crystal; system; theory; remark; effective correlation energy U [eV]
low-density amorphous InGaZnO4 (5.24 g/cm³) with one O atom replaced by N; oxygen position formerly bound to one gallium (1.87 Å) and two indium atoms (2.11, 2.15 Å); HSE06 (relaxed in HSE06); "a learned potential made the glass; not checked against measurements, and a related check on crystals missed; one site in one model"; -0.38